Calculated properties

r²SCAN gives a (100) slab of Cu2LaP2 in I4/mmm, #139 (film 3.9 angstroms in thickness) a density of electronic states g(E) within roughly 0.2 eV on either side of the Fermi level of 0.326 states/eV per atom.

WC predicts that Ti2TaRu3 in Cmmm has a density of electronic states g(E) within roughly 0.2 eV on either side of the Fermi level of 0.676 states/eV per atom.